{"formula": "h-boron nitride", "sg": "P6₃/mmc", "case": "Mg_B-N_B associate, at the measured lattice, charge -1, atom: N with 3 N at 1.39 to 1.52 Å, part of the defect", "xc": "PBEsol ΔSCF on r²SCAN geometries", "remark": "such values missed their lab check", "core-level N 1s binding-energy shift (relative to the perfect crystal) [eV]": 2.07}
{"formula": "gaseous MnH(CO)5", "case": "name: pentacarbonylhydridomanganese", "xc": "binary-encounter-Bethe (BEB) theory on G0W0 levels//ωB97X-D3(BJ)", "remark": "not checked against measurements", "total electron-impact ionization cross section at 10 eV [Å²]": 0.230, "total electron-impact ionization cross section at 12 eV [Å²]": 0.768, "total electron-impact ionization cross section at 15 eV [Å²]": 1.64, "total electron-impact ionization cross section at 20 eV [Å²]": 4.68, "total electron-impact ionization cross section at 30 eV [Å²]": 10.6, "total electron-impact ionization cross section at 50 eV [Å²]": 16.3}
{"formula": "(N₂)_i in low-density a-InGaZnO₄ (ρ = 5.53 g cm⁻³)", "case": "mean over sites beside voids", "xc": "HSE06 (relaxed in HSE06) + transition-state theory with r²SCAN prefactors", "remark": "a learned potential made the glass; not checked against measurements; a lower hop is often missed; one hop doesn't show how mobile it is", "log10 of the lowest-barrier hop's rate per second (charge 0, N2 moves to another place, at 100 °C)": -13.9, "log10 of the lowest-barrier hop's rate per second (charge 0, N2 moves to another place, at 250 °C)": -6.7, "log10 of the lowest-barrier hop's rate per second (charge 0, N2 moves to another place, at 400 °C)": -2.8}
{"formula": "amorphous In-Ga-Zn oxide (In:Ga:Zn = 10:1:1)", "case": "In atom (bonded to 4 O; to 5 O without the defect; 2.52 Å from the defect) at an O vacancy holding one H (charge +1; as H on metal; the missing O was bonded to 3 In and 1 Ga; nearest metals Ga at 1.9 Å, In at 2.3 Å, In at 2.5 Å, In at 2.8 Å and In at 3.5 Å)", "xc": "LAK on r²SCAN geometries", "remark": "such values missed their lab check, which had only other elements; a learned potential made the glass", "quadrupole coupling C_Q of ¹¹⁵In [MHz]": 247}
{"formula": "wurtzite ZnO", "sg": "P63mc", "case": "Al on Zn's site next to Li on Zn's site, charge 0, Cs symmetry, local vibrational mode: the highest of 10, mainly a stretch of O-Al", "xc": "DFT (r2SCAN)", "share of the mode's kinetic energy (on an O 1.76 Å from the defect's Al)": 0.56, "share of the mode's kinetic energy (on the defect's Al)": 0.38, "angle of the motion from the c axis (for the defect's Al) [degrees]": 78}
{"formula": "isolated slab with 6 metal-atom layers built from bulk ferroelectric Pca21 Hf₀.₅Zr₀.₅O₂ in the (100) orientation", "case": "polar axis c, Hf and Zr in alternate planes, with 1 H2O taken up on each face per 26 Å² cell", "xc": "LDA on r²SCAN+rVV10 geometries", "remark": "the same calculation in r2SCAN+rVV10 missed its lab check; the bare film is only metastable", "energy change from the bare film (per H2O taken up, negative if favorable) [eV]": -2.436}
{"formula": "a shorted capacitor of tetragonal (P4mm) PbZr0.5Ti0.5O3 (001) between V(001) electrodes", "case": "16 cation planes thick, ending in (Zr,Ti)O2 below and PbO above, ordered alloy, bcc V strained to fit the film, single domain, at the bottom electrode", "xc": "spin-polarized r²SCAN+rVV10 on geometries relaxed without spin", "remark": "the same calculation in r2SCAN+rVV10 missed its lab check; the electrode is strained by up to 5.3%; a band edge is near the Fermi level in r2SCAN+rVV10, so carriers may spill into the film; an interface reacted; carriers spilled into the film in r2SCAN+rVV10, so barriers and fields reflect a pinned band edge, not the interface; includes any change in the interface's bonding", "change in the electron barrier on polarization switching (pointing away from the electrode minus toward it) [eV]": 0.52}
{"formula": "amorphous In-Ga-Zn oxide (In:Ga:Zn = 1:1:4)", "case": "Zn atom (neighbours O at 1.96, 2.04, 2.04 and 2.50 Å; H at 1.68 Å; nearest metal Zn at 2.94 Å; 1.68 Å from the defect) at an O vacancy holding two H (charge 0; as two H on metals; the missing O was bonded to 2 In and 2 Zn; nearest metals In at 2.0 Å, Zn at 2.1 Å, Zn at 2.2 Å, In at 2.9 Å and Ga at 3.1 Å)", "xc": "LAK ΔSCF on r²SCAN geometries", "remark": "not checked against measurements; a learned potential made the glass", "core-level Zn 2p binding-energy shift (relative to its element's mean in the defect-free film) [eV]": 0.34}
{"formula": "bare Ir(111)", "case": "band of the antisymmetric C-H stretch of CH2 bonded to C and Ir (one mode per cell) at the reacting site after the step Pt(MeCp)Me3 → C9H15Pt* + H* (Pt(MeCp)Me3 dissociates at a C-H bond of the ring's methyl), 1.0 nm² cell", "xc": "r²SCAN+rVV10", "remark": "such values missed their lab check in r2SCAN+rVV10; the product may have lower forms", "harmonic wavenumber [cm-1]": 3135, "anharmonic wavenumber (Morse estimate) [cm-1]": 3003, "harmonic wavenumber with D in place of H [cm-1]": 2330}
{"formula": "wurtzite Al₀.₆₇Sc₀.₃₃N(0001) film sandwiched between Ti-terminated TiN(111) electrodes under short-circuit conditions", "case": "8 cation planes thick, ordered alloy with zigzag chains of the rarer cation, rock-salt TiN strained to fit the film, abrupt single-domain model, with Pt in place of the metal of the electrode's first plane at its top interface, polarized away from the top interface, at the interface that the polarization points toward", "xc": "r²SCAN+rVV10", "remark": "not checked against measurements; the electrode is strained by up to 5.6%; an electrode reconstructed", "areal density of contacts from the film's Sc to the electrode's Ti [per nm²]": 25.3, "shortest length of contacts from the film's Sc to the electrode's Ti [Å]": 2.79, "mean length of contacts from the film's Sc to the electrode's Ti [Å]": 3.69, "areal density of contacts from the film's Al to the electrode's Ti [per nm²]": 21.7, "shortest length of contacts from the film's Al to the electrode's Ti [Å]": 2.99, "mean length of contacts from the film's Al to the electrode's Ti [Å]": 3.01}
{"formula": "monoclinic hafnium oxide", "case": "Al_Hf-S_O associate, charge 0, spin 1/2, on the O site with 3 Hf at a mean 2.08 Å, about C1 symmetry, nucleus: Hf with 7 O at 2.08 to 2.24 Å and 1 S at 3.02 Å, 3.02 Å from the atom with the most spin", "xc": "hybrid DFT (HSE06)", "remark": "this charge is never the stable one; the isotropic part lacks core polarization", "principal ¹⁷⁷Hf hyperfine value (smallest in size) [MHz]": -11.2, "principal ¹⁷⁷Hf hyperfine value (middle in size) [MHz]": -12.2, "principal ¹⁷⁷Hf hyperfine value (largest in size) [MHz]": -12.5}
{"formula": "reactant complex of the gas-phase ligand exchange MoCl5 + Al(N(CH3)2)3 → Mo(N(CH3)2)Cl4 + Al(N(CH3)2)2Cl", "case": "doublet", "xc": "ωB97M-V//ωB97X-D3(BJ)", "remark": "not checked against measurements", "enthalpy at 298 K relative to the separated reactants [kJ/mol]": -32.9}
{"formula": "substitutional tantalum impurity at the Σ5 (210)[001] symmetric tilt grain boundary in face-centered cubic copper", "case": "one Ta atom per 0.14 nm² of boundary, pulled along its normal at 0 K with the lateral lattice held, 30-site bicrystal 3.6 Å across at its narrowest with boundaries 12 Å apart, strain counted from the clean bicrystal's length, tension positive", "xc": "DFT-PBEsol", "normal stress (at 0% strain) [GPa]": -6.3, "normal stress (at 3% strain) [GPa]": 0.9, "normal stress (at 6% strain) [GPa]": 7.0, "normal stress (at 9% strain) [GPa]": 11.9, "normal stress (at 12% strain) [GPa]": 15.7, "normal stress (at 15% strain) [GPa]": 18.6}
{"formula": "Ru(0001), with a quarter layer of O in hcp hollows (2×2)", "case": "Si atom (bonded to 3 O and C) of intact adsorbed (3-aminopropyl)triethoxysilane, coverage 0.57 per nm²", "xc": "PBEsol ΔSCF on r²SCAN+rVV10 geometries", "remark": "not checked against measurements", "core-level Si 2p3/2 binding-energy shift (relative to Si bonded to 3 O and C in gaseous APTES, after adding the adsorbate-free surface's work function) [eV]": 0.77}
{"formula": "(1̄11) HfF₄", "case": "reaction HfCl* + F* + HCl(g) → HfCl2* + HF(g) at a top Hf atom (originally bonded to 6 F), 1.78 nm² cell", "xc": "RPBE//r²SCAN+rVV10", "remark": "not checked against measurements", "reaction energy of the ligand's uptake [eV]": 0.34}
{"formula": "bare Rh(111) following nitrogen adsorption, 1.3 × 10¹⁴ cm⁻² N added", "case": "0.75 nm² cell", "xc": "r²SCAN+rVV10", "remark": "its electronic state is in doubt; r2SCAN+rVV10's magnetism here may be an artefact", "number of broken back bonds in the cell": 0}